First-principles data

* bare (111)-oriented platinum surface, ordered monolayer of the amine C10H6F17N (R-NH2 → RNH2*, R = 1H,1H,2H,2H-perfluorodecyl), coverage 2.5 molecules nm⁻², 1 per surface cell: optB88-vdW on rev-vdW-DF2 geometries (remark: not checked against measurements) reaction energy per molecule relative to the uncoated surface and gas-phase molecules (negative = favorable) -2.47 eV